* adsorbate-free Al(111), surface Al atom (bonded to 6 Al, and to Cl and Ta of the adsorbate; 0.3 Å above the adsorbate-free surface's top heavy atom) beside the adsorbed product of the step TaCl5 → TaCl4* + Cl*, coverage 0.91 per nm²: r2SCAN ΔSCF on r2SCAN+rVV10 geometries (remark: its lab check passed, but had no case like this; the product may have lower forms) binding energy of the Al 2p3/2 photoemission line (zero at the Fermi level, calibrated using one measured line) 73.19 eV, Al 2p3/2 core-level shift with respect to the substrate line 0.54 eV, initial-state component of the Al 2p3/2 binding energy shift with respect to the substrate line 0.51 eV, Al 2p3/2 core-level shift from the substrate line (final-state part only) 0.03 eV
* AlN(0001) with a 3:4 ratio of adsorbed F to top-layer Al, surface Al atom (bonded to 3 N, and to Br of the adsorbate; 1.7 Å below the adsorbate-free surface's top heavy atom) beside reacted HBr (split into Br (on Al) and H (on F)), coverage 1.00 per nm²: HSE06 ΔSCF on r2SCAN+rVV10 geometries (remark: its lab check passed, but had no case like this; the slab has an unscreened polarization field; the slab's own field lowers the top's lines by roughly 0.55 eV against the substrate's; its calibration, in a metal, may not carry over; other products may be lower) Al 2p3/2 BE (vs. E<sub>vac</sub> of the adsorbate-free surface, one-point calibration to experiment) 80.32 eV